Computed values

hybrid DFT (HSE06) run on CuVO3 in Cm finished: calculated band gap = 1.95 eV
hybrid DFT (HSE06) run on Ca3NiCl8 in R-3m finished: calculated band gap = 4.46 eV
DFT (r2SCAN) run on Co3V4Nb2C3 in C2/c, No. 15 finished: resistivity times mean free path along worst axis = 25.9 ×10⁻¹⁶ Ω m², spin polarisation of current = 1 %
r²SCAN shifted to the HSE06 gap + SOC run on elpasolite BiKRb2F6 finished: refractive index at long wavelengths = 1.51, electronic permittivity = 2.29, refractive index at 589 nm = 1.53, Abbe number = 38, onset of direct absorption at 1 per μm = 5.39 eV, calculated onset above band gap = 0.01 eV
DFT (r2SCAN) run on Ru6CrSc5 in Immm, No. 71 finished: states at the Fermi level = 0.60 per eV per atom
DFT (r2SCAN) run on HfZr2NiIr2Ga3 in Amm2 finished: bulk modulus = 171 GPa
DFT (r2SCAN) run on Rh4TiMg2Ge in P4/mmm, No. 123 finished: unscreened plasma energy of free electrons = 3.73 eV, least unscreened plasma energy over polarisations = 3.38 eV, lowest plasmon = 17.59 eV, sunlight absorbed by an opaque piece = 47 %, daylight through a 10 nm film = 21 %, width of hyperbolic range = 0.00 eV
DFT (r2SCAN) run on Pd2Y in P6/mmm, No. 191 finished: plasma frequency = 4.88 eV, rms Fermi velocity = 6.16 ×10⁵ m/s, resistivity times mean free path = 13.4 ×10⁻¹⁶ Ω m², lowest plasma frequency = 4.14 eV, highest plasma frequency = 5.21 eV, resistivity times mean free path along best axis = 10.9 ×10⁻¹⁶ Ω m²